Formula	Theory	Remark	Energy of the surface-bond-breaking configuration relative to the lowest-energy intact configuration [eV]
2-atom Ru cluster on TiN(111) capped by 1 ML NH occupying the N sites of the following layer	r2SCAN+rVV10	an idealized termination; this method missed its lab check; reactions weren't searched for, so a lower one may exist	-1.79